Calculated properties

Task: estimate the r²SCAN+rVV10 result for AsSe5 (Cm).
Answer: volume 25 Å³ per atom

Task: estimate the r2SCAN result for Zn2Rh5FeB2 (P4/mbm).
Answer: magnetic moment 0.0 μB per atom

Task: estimate the r2SCAN result for Hf3Al2N (P4132).
Answer: magnetisation 0.054 T and spin polarisation at Fermi level -42 %

Task: estimate the r2SCAN result for Sn2GaAg (P4/mmm).
Answer: electrons per atom (filled shells, Sn 5s) 1.6, band centre from the Fermi level (filled shells, Sn 5s) -6.73 eV, electrons per atom (filled shells, Sn 5p) 2.5 and band centre from the Fermi level (filled shells, Sn 5p) -3.52 eV

Task: estimate the r2SCAN result for AlBa5 (P4/mmm).
Answer: shear modulus 7.4 GPa, Young's modulus 18.1 GPa, Poisson ratio 0.23, density 3.50 g/cm³, hydrostatic bulk modulus 11.2 GPa and universal anisotropy index 0.07

Q: What does r2SCAN give for AlZrB4 (P6/mmm)?
A: The electrons per atom (filled shells, Zr 4d) is 2.9, the band centre from the Fermi level (filled shells, Zr 4d) is -3.22 eV, the electrons per atom (filled shells, Al 3p) is 1.4, the band centre from the Fermi level (filled shells, Al 3p) is -8.10 eV, the electrons per atom (filled shells, B 2p) is 2.6 and the band centre from the Fermi level (filled shells, B 2p) is -5.01 eV.

Task: estimate the r²SCAN shifted to the HSE06 gap result for SnIn2ZnP4 (I-42m).
Answer: computed onset above band gap 0.05 eV, onset of direct absorption at 10 per μm 2.52 eV, direct absorption at 589 nm 5.0 per μm and efficiency of an ideal solar cell 0.5 μm thick by direct absorption 29.9 %

Q: What does r2SCAN give for Cr2Rh2N (R-3m)?
A: The magnetic moment is 0.0 μB per atom.

Q: What does r²SCAN+rVV10 give for Cs2Yb2AsP (P4mm)?
A: The interband ε2 (3 eV) is 3.9 and the interband ε2 (5 eV) is 6.6.

In the lab, CuBiS2 (Pnma) shows a band gap of 1.65 eV (approximate value).
Task: estimate the r2SCAN result for CuBiS2 (Pm).
Answer: computed band gap 0.4 eV

Q: What does r2SCAN give for Pd5SbAs (P4/mmm)?
A: The reflectance (450 nm) is 47 %, the reflectance (550 nm) is 55 %, the reflectance (633 nm) is 57 % and the reflectance (650 nm) is 57 %.

Q: What does r2SCAN give for Al4Pt2Hf3 (C2/m)?
A: The reflectance (450 nm) is 47 %, the reflectance (550 nm) is 50 %, the reflectance (633 nm) is 51 % and the reflectance (650 nm) is 51 %.

Task: estimate the r²SCAN shifted to the HSE06 gap + spin-orbit coupling result for InPdThLi (F-43m).
Answer: direct absorption at 589 nm 69 per μm and efficiency of an ideal solar cell 0.5 μm thick by direct absorption 2.2 %

Q: What does r2SCAN give for Mn10Cr2Y (Cmcm)?
A: The electrons per atom (filled shells, Y 4d) is 2.4, the band centre from the Fermi level (filled shells, Y 4d) is -2.02 eV, the electrons per atom (filled shells, Cr 3d) is 5.1, the band centre from the Fermi level (filled shells, Cr 3d) is -2.39 eV, the electrons per atom (filled shells, Mn 3d) is 5.6 and the band centre from the Fermi level (filled shells, Mn 3d) is -3.06 eV.

Task: estimate the r²SCAN+rVV10 result for UBa3LiS6 (R-3c).
Answer: computed band gap 1.5 eV

Task: estimate the r2SCAN result for TiSc2Na3S6 (C2/m).
Answer: mean spins with what they induce (Ti) 1 μB

Task: estimate the HSE06 result for Ta2MgS4 (Imm2).
Answer: computed least direct gap 0.92 eV, computed band gap with spin-orbit coupling 0.48 eV and computed least direct gap with spin-orbit coupling 0.69 eV

Task: estimate the r2SCAN result for Au2Ag8Mg (C2/m).
Answer: mean Bader basin volume (Mg) 6.2 Å³, mean Bader basin volume (Ag) 18.2 Å³ and mean Bader basin volume (Au) 19.6 Å³

Task: estimate the r²SCAN+rVV10 result for Tl2HF3 (Immm).
Answer: electrons per atom (filled shells, F 2p) 5.6 and band centre from the valence band top (filled shells, F 2p) -3.46 eV

Q: What does r²SCAN + spin-orbit coupling give for KLiBaBr4 (P21/m)?
A: The r2SCAN gap with the coupling is 4.77 eV.

Task: estimate the r2SCAN result for Sn2PdNiHf2 (Pm).
Answer: electrons per atom (filled shells, Hf 5d) 3.0, band centre from the valence band top (filled shells, Hf 5d) -2.36 eV, electrons per atom (filled shells, Ni 3d) 8.8, band centre from the valence band top (filled shells, Ni 3d) -2.38 eV, electrons per atom (filled shells, Pd 4d) 9.1 and band centre from the valence band top (filled shells, Pd 4d) -4.19 eV

Task: estimate the r2SCAN result for BaLa2Sc2O7 (P42/mnm).
Answer: electron density of states mass 1.2 m_e, effective density of conduction states at 300 K 3.3e+19 per cm³, distance to the next conduction band 0.00 eV, hole mass 7.0 m_e, hole density of states mass 10 m_e and effective density of valence states at 300 K 7.9e+20 per cm³

Q: What does HSE06 give for InLaGe (P3m1)?
A: The computed band gap is 0.0 eV.

Q: What does r2SCAN give for Y3PdGe3 (C2/m)?
A: The nearest neighbours (Pd–Ge) is 2.52 Å, the nearest neighbours (Ge–Ge) is 2.57 Å and the nearest neighbours (Y–Ge) is 2.94 Å.

Task: estimate the r2SCAN result for AcIrAsO (P4/nmm).
Answer: permittivity at 633 nm (ε1) 8.1 and permittivity at 633 nm (ε2) 4.0

Q: What does r2SCAN give for IrP2O7 (P-1)?
A: The bulk over shear modulus is 1.77, the longitudinal sound speed is 5.04 km/s, the transverse sound speed is 2.86 km/s, the mean sound speed is 3.18 km/s, the Debye temperature is 407 K and the minimum lattice thermal conductivity is 1.1 W/(m K).

Task: estimate the r2SCAN result for Sr3MgRu2O9 (P21/c).
Answer: mean Bader charge (Sr) 1.64 e, mean Bader charge (Mg) 1.77 e, mean Bader charge (Ru) 2.11 e and mean Bader charge (O) -1.21 e

Task: estimate the r²SCAN+rVV10 result for C4H3ClO4 (P2_1/c).
Answer: electron density of states mass 9.0 m_e, effective density of conduction states at 300 K 6.7e+20 per cm³, distance to the next conduction band 0.00 eV, hole mass 9.4 m_e, hole density of states mass 10 m_e and effective density of valence states at 300 K 7.9e+20 per cm³

Q: What does r2SCAN give for Zn5Cu3Sr2 (P-4m2)?
A: The interband ε2 (3 eV) is 6.8 and the interband ε2 (5 eV) is 4.0.

Task: estimate the r2SCAN result for V4SiC2S (P-6m2).
Answer: resistivity times mean free path along worst axis 15.4 ×10⁻¹⁶ Ω m²

Task: estimate the r2SCAN result for Al3FeSc4 (P4/mmm).
Answer: formation energy -0.4 eV per atom

Task: estimate the r2SCAN result for RuZnTlF6 (Imma).
Answer: nearest neighbours (Zn–F) 1.96 Å, nearest neighbours (Ru–F) 1.97 Å and nearest neighbours (Tl–F) 2.82 Å